Compound; Symmetry; Case; Method; Density [g/cm³]; Cohesive energy [eV/atom]; States at Fermi level [per eV per atom]
LaNiSb; P63/mmc; ISPIN = 1; r²SCAN; 7.42; 4.68; 0.337